First-principles data

rev-vdW-DF2 predicts that the neutral point defect V_Se in WMo₃Se₂Te₆ (Pmm2) (24 atoms per supercell) has a mean outward NN displacement Δr around the defect of -0.034 Å and a maximum host-atom displacement Δr_max of 0.082 Å.
PET-OMAD-S (machine-learned potential) predicts that VTiTaC3 (I4mm) has a Hill shear modulus of 174.6 GPa, an isotropic Young's modulus in the Voigt–Reuss–Hill (VRH) scheme of 433.4 GPa, a C11 of 509.0 GPa, a C12 of 213.0 GPa, a C13 of 113.0 GPa and a C33 of 614.7 GPa.
hybrid DFT (HSE06) predicts that the neutral point defect V_Ge (site 6 of 15) in SnGe₁₅ (P3m1) (48 atoms per supercell) (remark: doubtful: the moment doesn't fit the electron count, so bands are partly filled on this k-mesh) has a computed energy gap between occupied and unoccupied states of 0.000 eV, a M_tot per cell of 0.981 Bohr magnetons and a maximum site-projected spin moment of 0.100 Bohr magnetons.
DFT-PBEsol gives a (112̄0)-cut slab of AlCu (≈8 Å thick, Al → In substitution at the outermost Al sites) (remark: doubtful) a N(E) within ~0.2 eV of EF of 0.273 states/eV per atom.
MACE-MPA-0 (machine-learned potential) predicts that CdPdO2 (Pmna) has a Hill shear modulus of 30.44 GPa, an isotropic Young's modulus in the Voigt–Reuss–Hill (VRH) scheme of 84.32 GPa, a νH of 0.385, an isotropic aggregate VP of 4.770 km/s, a S-wave velocity of the polycrystalline material of 2.062 km/s and a Debye temperature from elastic wave velocities of 284.1 K.
DFT-PBEsol predicts that Al₃InO₆ (Pc) (remark: doubtful) has a mh* (harmonic average over directions) of 2.551 m_e.
PBE+D3(BJ) predicts that a free-standing 2D crystal of HfZrS₄ (C2/m) (2-layer-thick film) has a ⟨dNN⟩ of 2.544 Å, a vertical distance between the top and bottom atoms of 8.697 Å and a mean interlayer distance of 5.766 Å.
HSE06@PBE predicts that the MgBeO₂(112̄0) surface (P3m1) (thickness t = 4.5 Å) has a computed Eg^dir of 4.927 eV.
DFT-PBEsol predicts that the point defect S_N (next to 4 Mo and 2 W) in WMoN₂ (Pmm2) (25% S doping) has a N(E) within ~0.4 eV of EF of 0.546 states/eV per atom.
DFT-PBEsol gives trigonal selenium (P3₂21) a cell parameter a of 4.026 Å and a c-axis length of 5.126 Å. In the lab, it shows a = 4.364, c = 4.959 Å (metallic, hexagonal A8, 298 K).
optB88-vdW gives the point defect S_F in fluorite calcium fluoride (sublattice concentration 1/16) a substitution energy E_sub of 7.49 eV.
vdW-DF-cx gives a neutral Ba vacancy in Ba2CuO3 (Immm) (30-atom cell, from the pure elements) (remark: doubtful: it includes the strain energy of another functional's geometry) an E_f of 6.71 eV.